Simulation summary

| Formula | Symmetry | Case | Method | Remark | Calculated VBM–CBM gap [eV] |
|---|---|---|---|---|---|
| Hf3S2SeTe3 | #157 | 2D form, 2 layers thick | optB88-vdW | doubtful: the gap is so narrow that the bands may be crossed or inverted | 0.1 |